Calculated properties

formula, space group, system, functional, remark, average Poisson strain [%]
tetragonal gallium selenide (GaSe), No. 140, uniaxial strain ε = +2.4% along [110], r²SCAN, -, -0.471
rhombohedral YIn₂GaO₆, No. 146, uniaxial strain ε = +1% along [11̄00], PBE, -, -0.354
rhombohedral Bi₂AlFeO₆, No. 146, uniaxial strain ε = -1.5% along [0001], PBEsol, not the ground state, 0.239
hexagonal WMo₃N₄, No. 187, uniaxial strain ε = +3% along [11̄00], LDA, -, -0.696
trigonal VHfSSe₃, No. 156, uniaxial strain ε = +1% along [112̄0], PBE+D3(BJ), -, -0.202
trigonal Nb₂WCN₂, No. 156, uniaxial strain ε = +1.6% along [0001], PBE, -, -0.278
MnFe2Ni9, P-3m1, -1.5% uniaxial strain along [11-20], PBEsol, -, 0.406
rhombohedral InGaNSb, No. 160, uniaxial strain ε = -0.8% along [0001], PBEsol, -, 0.233
rhombohedral CdSnSb₂, No. 160, uniaxial strain ε = -0.75% along [11̄00], PBEsol, -, 0.273
rhombohedral Ta₃WC₄, No. 166, uniaxial strain ε = -2% along [0001], PBEsol, -, 0.601
rhombohedral SnSi₄C₅, No. 160, uniaxial strain ε = +1.6% along [0001], PBE, -, -0.158
trigonal AuCuSn₂, No. 164, uniaxial strain ε = -1.5% along [11̄00], PBE, -, 0.635
tetragonal lithium indium oxide (LiInO₂), No. 141, uniaxial strain ε = -2% along [001], PBEsol, -, 0.443
hexagonal CeAuSn, No. 186, uniaxial strain ε = -1% along [0001], PBEsol, -, 0.237
rhombohedral TaSiC₂, No. 160, uniaxial strain ε = -1.6% along [11̄00], r²SCAN, -, 0.362
L11 NiCu, -, uniaxial strain ε = -0.8% along [11̄00], LDA, doubtful, 0.250